first intermediate in the aqueous cleavage of the Si-C bond of Si(OH)3-CH2SiH3 (a cluster model of SiC or SiCO) by HF, 6 further explicit waters, etchant at 1 mol/L, dissociative path; at this point: with the bond whole; B3LYP-D4/C-PCM; d(Si–C) for the bond to the leaving group 2.220 Å